Simulation summary

amorphous SiO2 with a surface OH density of 4.1 nm⁻², reaction O-H* + O-P(NMe2)2* → (O)2P(NMe2)* + HNMe2 (later ligand exchange; following O-H* + P(NMe2)3 → O-P(NMe2)2* + HNMe2; the grafted P is bonded to one O of the surface), A_cell = 1.45 nm² by HSE06-D3(BJ)//r2SCAN+rVV10 (remark: one patch of a glass that a learned potential made) => energy of the slab's lowest unoccupied state relative to the vacuum level after reaction and removal of any gas-phase product -1.33 eV
Si(110), with one H on each top Si atom, etch step (*Si)(*SiH)2SiH + H2O(g) + NH3(g) → (*Si)(*SiH)2Si(OH) + H2(g) + NH3(g) (H2O replacing H, with NH3 as the proton's relay), 1.25 nm² cell by r2SCAN+rVV10 (remark: its k-points omit Γ, so the gap may be too wide) => lowest unoccupied energy level of the slab relative to vacuum after the reaction step and removal of any gaseous product -3.31 eV
hydroxylated α-Al2O3 (0001) with a bridging OH density of 15.3 nm⁻², reaction O-H* + Ti(OMe)4 → O-Ti(OMe)3* + MeOH (first ligand exchange), A_cell = 1.37 nm² by HSE06-D3(BJ)//r2SCAN+rVV10 => energy of the slab's lowest unoccupied state relative to the vacuum level after reaction and removal of any gas-phase product -1.16 eV
diamond(100)-(2×1), with one H on each dimer atom, etch step (*C)2(*CH)CH + NF2(g) → (*C)2(*CH)C• + NHF2(g) (NF2• taking H), A_cell = 1.01 nm² by r2SCAN+rVV10 (remark: its k-points omit Γ, so the gap may be too wide) => lowest unoccupied energy level of the slab relative to vacuum after the reaction step and removal of any gaseous product -1.73 eV
otherwise adsorbate-free AlN(10-10), reaction B(C2H5)3(g) + NH2* → NH(B(C2H5)2)* + C2H6(g) (exchange with a surface group; the two bonds swap partners) at a surface Al atom, H on an adjacent N atom, 1.23 nm² surface cell by r2SCAN+rVV10 (remark: its k-points omit Γ, so the gap may be too wide) => energy of the slab's lowest unoccupied state relative to the vacuum level after reaction and removal of any gas-phase product -2.28 eV
otherwise adsorbate-free GaP(110), reaction Cl* + H* → HCl(g) (recombinative desorption) at two bonded surface atoms (Ga-Cl and P-H), A_cell = 1.25 nm² by r2SCAN+rVV10 (remark: its k-points omit Γ, so the gap may be too wide) => energy of the slab's lowest unoccupied state relative to the vacuum level after reaction and removal of any gas-phase product -3.92 eV
β-Si3N4(0001) with 6.0 NH2 and 6.0 NH per nm², reaction B-N-H* + AlCl3 → B-N-AlCl2* + HCl (next cycle's ligand exchange; following N-H* + BCl3 → N-BCl2* + HCl and then N-BCl2* + NH3 → N-BCl(NH2)* + HCl and then N-BCl(NH2)* + NH3 → N-B(NH2)2* + HCl; the grafted B is bonded to one NH of the surface), 1.50 nm² cell by HSE06-D3(BJ)//r2SCAN+rVV10 => energy of the slab's lowest unoccupied state relative to the vacuum level after reaction and removal of any gas-phase product -1.37 eV
(111) surface of germanium with every outermost atom terminated by a single hydrogen atom, etch step (*Ge)GeBr3 + H2O(g) → *GeH + GeBr3(OH)(g) (H2O breaking the last Ge-Ge back bond), A_cell = 1.25 nm² by r2SCAN+rVV10 (remark: its k-points omit Γ, so the gap may be too wide) => lowest unoccupied energy level of the slab relative to vacuum after the reaction step and removal of any gaseous product -3.20 eV